First-principles data

| Compound | Space group | System | experiment | Functional | Remark | Energy of formation [eV per atom] |
|---|---|---|---|---|---|---|
| NaIn3As2Se2 | P-4m2, #115 | - | - | r2SCAN meta-GGA | - | -0.68 |
| Cu2SnTe3 | Cc, #9 | chemically ordered, P1 | Cu2SnTe3 (phase not stated): formation enthalpy = -118.7 kJ/mol (298 K, EMF) | DFT (PBEsol) | - | -0.10 |
| VW3Se8 | Pmm2, #25 | - | - | r²SCAN+D3(BJ) | - | -0.65 |
| Ag3CuAl6 | P3m1, #156 | - | - | MACE-MPA-0 (machine-learned potential) | - | -0.01 |
| In3CdBi | P21/m | - | - | DFT (PBEsol) | - | 0.03 |
| ordered Cd0.6Zn0.4Se | I-4m2, #119 | - | - | r2SCAN meta-GGA | - | -0.78 |
| La3Zn2Ga2 | C2/m, #12 | - | - | r2SCAN meta-GGA | - | -0.54 |
| In3PAs2 | Immm, #71 | - | - | DFT-LDA | - | -0.06 |
| Al4CN2Se | I-42m, #121 | - | - | PBEsol+D3(BJ) | - | -0.79 |
| Pt2NiAgAl8 | P2/m | - | - | r2SCAN meta-GGA | doubtful: it includes the strain energy of another functional's geometry | -0.43 |
| Hg2Zn2S3Te | P4mm, #99 | - | - | DFT (PBEsol) | - | -0.21 |
| Ti2C | P-3m1, #164 | - | - | HSE06 hybrid DFT | - | -0.75 |
| TiReS4 | P-3m1 | - | - | rev-vdW-DF2 | - | -0.87 |
| Co3Sb | Pm-3m, #221 | - | - | DFT (PBEsol) | - | 0.03 |
| PdAgCu3 | C2/c | - | - | r2SCAN meta-GGA | - | -0.02 |
| In3GaP3As | Amm2, #38 | - | - | DFT-LDA | doubtful: it includes the strain energy of another functional's geometry | -0.22 |
| Mg3SiS2F6 | P-3m1, #164 | - | - | SevenNet-l3i5+D3(BJ) (machine-learned potential) | - | -2.53 |
| NbCo3Al2 | P4/mmm, #123 | - | - | MS2 | doubtful: it includes the strain energy of another functional's geometry | -0.47 |
| SnZrSe3Te | Pm, #6 | - | - | rev-vdW-DF2 | - | -0.71 |
| Ba3SrRh2O9 | P-3m1, #164 | - | - | DFT (PBEsol) | - | -1.87 |
| Cu2ZnGeTe4 | Ama2, #40 | - | - | SevenNet-l3i5 (machine-learned potential) | - | -0.16 |
| BaZn | Pnma, #62 | - | - | SevenNet-l3i5 (machine-learned potential) | doubtful: it relaxed to a cell whose proportions differ from the given one's by over 8% | -0.20 |
| TiGeO4 | C2/m, #12 | - | - | SevenNet-0+D3(BJ) (machine-learned potential) | - | -2.39 |
| CaNi2Pd2Al6 | Amm2, #38 | - | - | PET-OMat-S (machine-learned potential) | - | -0.64 |